First-principles data

HSE06 hybrid DFT gives the Li-N pair (Li_i–N_O) in monoclinic hafnium dioxide a metastable ε(4+/3+) − Ev of 1.26 eV, a metastable Ec − ε(4+/3+) of 4.43 eV, a metastable ε(2+/+) − Ev of 1.46 eV, a metastable Ec − ε(2+/+) of 4.23 eV, a metastable ε(+/0) − Ev of 1.41 eV and a metastable Ec − ε(+/0) of 4.27 eV.